derived from HSE06, and from the study of a defect (r2SCAN, against HSE06's band edges, with one trapped carrier's self-interaction removed) run on CaNbO4 in P-1, Zr on Nb's site finished: depth of the dopant acceptor level from the nearest band edge = 1.48 eV
derived from HSE06, and from the study of a defect (r2SCAN, against HSE06's band edges) run on ZnMoO4 in P-1, Li on Zn's site finished: depth of the dopant acceptor level from the nearest band edge = 1.04 eV
derived from HSE06, and from the study of a defect (r2SCAN, against HSE06's band edges, with one trapped carrier's self-interaction removed) run on O6 Sc3 Y1 in P2_1/m, #11, Mg-on-Sc substitution finished: depth of the dopant acceptor level from the nearest band edge = 0.64 eV
derived from HSE06 and from a hydrogen-like model (on r2SCAN+rVV10's band mass) run on Ag1 Al1 Cd2 Te4 in I-42m, #121, Na-on-Cd substitution finished: depth of the dopant acceptor level from the nearest band edge = 0.06 eV
derived from HSE06, and from the study of a defect (r2SCAN, against HSE06's band edges) run on Ba2 Bi1 Er1 O6 in C2/m, #12, K-on-Ba substitution (remark: 4f levels left out) finished: depth of the dopant acceptor level from the nearest band edge = 0.69 eV
derived from HSE06 and from a hydrogen-like model (on r2SCAN's band mass) run on zinc-blende carborundum, B-on-Si substitution finished: depth of the dopant acceptor level from the nearest band edge = 0.18 eV
derived from HSE06, and from the study of a defect (r2SCAN, against HSE06's band edges, with one trapped carrier's self-interaction removed) run on orthorhombic perovskite lanthanum scandium oxide, Mg-on-Sc substitution finished: depth of the dopant acceptor level from the nearest band edge = 0.66 eV
derived from HSE06, and from the study of a defect (r2SCAN, against HSE06's band edges, with one trapped carrier's self-interaction removed) run on O4 Sn1 Zr1 in Cmmm, #65, Sc-on-Zr substitution finished: depth of the dopant acceptor level from the nearest band edge = 0.64 eV